LAK on r2SCAN geometries predicts that an O atom (bonded to 2 Ga and 1 Zn; 3.18 Å from the defect) at an O vacancy holding one H (charge -1; as H on metal; the missing O was bonded to 1 In, 1 Ga and 1 Zn; nearest metals Ga at 1.4 Å, In at 1.7 Å, Zn at 2.2 Å, Zn at 3.3 Å and In at 3.5 Å) in non-crystalline InGaZnO4 (remark: such values missed their lab check; a learned potential made the glass; metals trap two of the electrons, and in HSE06 such forms are almost never as stable as charge +1) has a C_Q(¹⁷O) of 3.71 MHz.
r2SCAN predicts that an O atom (neighbours Ga at 1.82 Å (which has 4 O), Zn at 1.92 Å (4 O), Zn at 1.94 Å (3 O); 3.19 Å from the defect) at interstitial H (charge -1; as H on metal; nearest metals Zn at 1.6 Å, In at 2.1 Å, Zn at 2.6 Å, Zn at 2.7 Å and Zn at 3.1 Å) in amorphous indium gallium zinc oxide with an atomic ratio of In:Ga:Zn = 3:1:2 (remark: such values missed their lab check; a learned potential made the glass; usually not the lowest form at this charge) has a C_Q(¹⁷O) of 4.00 MHz and a ηQ of 0.74.
r2SCAN predicts that an O atom (bonded to 1 Ga and 3 Zn at 1.86 to 2.14 Å) in amorphous indium gallium zinc oxide with an atomic ratio of In:Ga:Zn = 5:1:6 (defect-free, quenched sample 3) (remark: such values missed their lab check; a learned potential made the glass) has a C_Q(¹⁷O) of -3.48 MHz and a ηQ of 0.22.
r2SCAN predicts that an O atom (bonded to 2 In and 1 Ga at 1.81 to 2.07 Å) in amorphous In-Ga-O with In:Ga = 3:1 (defect-free, quenched sample 3) (remark: such values missed their lab check; a learned potential made the glass) has a C_Q(¹⁷O) of 6.28 MHz and a ηQ of 0.07.
LAK on r2SCAN geometries predicts that an O atom (bonded to 3 In; 2.86 Å from the defect) at an O vacancy holding two H (charge 0; as two H on metals; the missing O was bonded to 3 In; nearest metals In at 2.0 Å, In at 2.1 Å, In at 2.3 Å, In at 2.8 Å and In at 3.3 Å) in amorphous In-Zn oxide (In:Zn = 5:1) (remark: such values missed their lab check; a learned potential made the glass) has a C_Q(¹⁷O) of 5.28 MHz.
HSE06 on r2SCAN geometries predicts that an O atom (bonded to 3 In and 1 Ga; 3.84 Å from the defect) at interstitial H (charge -1; as H on metal; nearest metals Ga at 1.6 Å, In at 2.5 Å, In at 2.7 Å, Ga at 3.2 Å and Ga at 3.3 Å) in amorphous indium gallium zinc oxide with an atomic ratio of In:Ga:Zn = 3:2:1 (remark: such values missed their lab check; a learned potential made the glass; usually not the lowest form at this charge; includes a lasting rearrangement of the glass) has a C_Q(¹⁷O) of -2.39 MHz.
LAK on r2SCAN geometries predicts that an O atom (neighbours Ga at 1.83 Å (which has 4 O), Ga at 1.85 Å (3 O); 2.67 Å from the defect) at interstitial H (charge -1; as H on metal; nearest metals Ga at 1.5 Å, Ga at 2.7 Å, In at 2.8 Å, Ga at 3.0 Å and Ga at 3.0 Å) in amorphous indium gallium zinc oxide with an atomic ratio of In:Ga:Zn = 1:2:1 (remark: such values missed their lab check; a learned potential made the glass; usually not the lowest form at this charge; includes a lasting rearrangement of the glass; the sign means little, as η is near 1) has a C_Q(¹⁷O) of -4.39 MHz and a ηQ of 0.95.
r2SCAN gives an O atom (bonded to 1 In and 3 Zn at 1.94 to 2.14 Å) in amorphous In-Ga-Zn oxide (In:Ga:Zn = 1:1:2) (defect-free, quenched sample 4) (remark: such values missed their lab check; a learned potential made the glass) a C_Q(¹⁷O) of -1.46 MHz and a ηQ of 0.60.